Crystal & Space group & Case & Functional & Remark & Magnetic moment [μB/atom] \\
\hline
Bi2RuFeO6 & R3 & under biaxial strain of -2% in the (0001) plane & GGA-PBEsol & - & 0.39 \\
SrCaRu2O6 & Imm2 & -1% uniaxial deformation along [100] & WC & - & 0.36 \\
InFeO3 & R-3 & - & GGA-PBEsol & - & 0.00 \\
LiFeBiNbO6 & Pm & - & GGA-PBEsol & - & 0.50 \\
Ru3HgC & Pm-3m & -3% [110] uniaxial strain, lateral dimensions fixed & r2SCAN meta-GGA & doubtful & 0.42 \\
InMnO3 & P63/mmc & -2.4% biaxial strain in the (0001) plane & GGA-PBE & not the ground state & 0.73 \\
MnSnCl6 & R3 & under biaxial strain of +1% in the (0001) plane & rev-vdW-DF2 & - & 0.62 \\
Ba3Mo2MnO9 & P63/mmc & - & r2SCAN meta-GGA & - & 0.33 \\